{"compound": "Mg4KAsP2", "space_group": "P4/mmm", "method": "r2SCAN + SOC", "energy separation of the spin-split valence bands [meV]": 0.00, "k-linear spin-splitting coefficient of the valence band [eV Å]": 0.00, "spin splitting ΔCB [meV]": 0.00, "conduction-band spin-splitting coefficient α [eV Å]": 0.00}
{"compound": "Ta2CaTl2O7", "space_group": "C2/m", "method": "r2SCAN + SOC", "energy separation of the spin-split valence bands [meV]": 0.00, "k-linear spin-splitting coefficient of the valence band [eV Å]": 0.00, "spin splitting ΔCB [meV]": 0.00, "conduction-band spin-splitting coefficient α [eV Å]": 0.00}
{"compound": "C14H18Cl2N2Pd", "space_group": "P-1", "method": "r2SCAN + SOC", "energy separation of the spin-split valence bands [meV]": 0.00, "k-linear spin-splitting coefficient of the valence band [eV Å]": 0.00, "spin splitting ΔCB [meV]": 0.00, "conduction-band spin-splitting coefficient α [eV Å]": 0.00}
{"compound": "NH3BH3", "space_group": "Pmn21", "method": "r2SCAN + SOC", "energy separation of the spin-split valence bands [meV]": 0.00, "spin splitting ΔCB [meV]": 0.00}
{"compound": "CrPdCs2S4", "space_group": "Fddd", "method": "r2SCAN + SOC", "energy separation of the spin-split valence bands [meV]": 0.00, "k-linear spin-splitting coefficient of the valence band [eV Å]": 0.00, "spin splitting ΔCB [meV]": 0.00, "conduction-band spin-splitting coefficient α [eV Å]": 0.00}
{"compound": "rock salt CdO", "method": "r2SCAN + SOC", "energy separation of the spin-split valence bands [meV]": 0.00, "k-linear spin-splitting coefficient of the valence band [eV Å]": 0.00, "spin splitting ΔCB [meV]": 0.00, "conduction-band spin-splitting coefficient α [eV Å]": 0.00}
{"compound": "SnSbSe", "space_group": "R-3m", "method": "r2SCAN + SOC", "energy separation of the spin-split valence bands [meV]": 0.00, "k-linear spin-splitting coefficient of the valence band [eV Å]": 0.00, "spin splitting ΔCB [meV]": 0.00, "conduction-band spin-splitting coefficient α [eV Å]": 0.00}
{"compound": "ScPbCsI6", "space_group": "P312", "method": "r2SCAN + SOC", "energy separation of the spin-split valence bands [meV]": 180, "spin splitting ΔCB [meV]": 85}
{"compound": "C3H5ClN2O", "space_group": "P21/c", "method": "r2SCAN + SOC", "energy separation of the spin-split valence bands [meV]": 0.00, "k-linear spin-splitting coefficient of the valence band [eV Å]": 0.00, "spin splitting ΔCB [meV]": 0.00, "conduction-band spin-splitting coefficient α [eV Å]": 0.00}
{"compound": "AcTeF", "space_group": "P63/mmc", "method": "r2SCAN + SOC", "energy separation of the spin-split valence bands [meV]": 0.00, "k-linear spin-splitting coefficient of the valence band [eV Å]": 0.00, "spin splitting ΔCB [meV]": 0.00, "conduction-band spin-splitting coefficient α [eV Å]": 0.00}
{"compound": "Al9Mg4CuSi9O36", "space_group": "P2", "method": "r2SCAN + SOC", "energy separation of the spin-split valence bands [meV]": 0.00, "spin splitting ΔCB [meV]": 0.00}
{"compound": "Ca2GeBr6", "space_group": "P-31m", "method": "r2SCAN + SOC", "energy separation of the spin-split valence bands [meV]": 0.00, "k-linear spin-splitting coefficient of the valence band [eV Å]": 0.00, "spin splitting ΔCB [meV]": 0.00, "conduction-band spin-splitting coefficient α [eV Å]": 0.00}
{"compound": "IrTaSi", "space_group": "F-43m", "method": "r2SCAN + SOC", "energy separation of the spin-split valence bands [meV]": 39, "k-linear spin-splitting coefficient of the valence band [eV Å]": 0.39, "spin splitting ΔCB [meV]": 0.00}
{"compound": "FrSbCl6", "space_group": "C2/c", "method": "r2SCAN + SOC", "energy separation of the spin-split valence bands [meV]": 0.00, "k-linear spin-splitting coefficient of the valence band [eV Å]": 0.00, "spin splitting ΔCB [meV]": 0.00, "conduction-band spin-splitting coefficient α [eV Å]": 0.00}
{"compound": "HgLi2Cl4", "space_group": "P-42m", "method": "r2SCAN + SOC", "energy separation of the spin-split valence bands [meV]": 0.00, "spin splitting ΔCB [meV]": 0.00}
{"compound": "BiCa2Li2Sb", "space_group": "P-6m2", "method": "r2SCAN + SOC", "energy separation of the spin-split valence bands [meV]": 0.00, "spin splitting ΔCB [meV]": 0.00}